iron platinum arsenide (FePtAs$_6$) [C2/m] / GGA-PBEsol / atomic volume 18.3 Å³ per atom